First-principles data

Compound & Theory & Remark & Result \\
\hline
N diffusion along the (20-21)[1-210] symmetric tilt grain boundary in hcp Ru & r2SCAN & this method missed its lab check & nitrogen interstitial migration energy in the [1-210] direction 0.95 eV; nitrogen interstitial migration energy in the [10-1-4] direction 2.21 eV \\
bulk diffusion of N in Cu & RPBE & the same calculation in r2SCAN missed its lab check & E_m of interstitial N 0.86 eV \\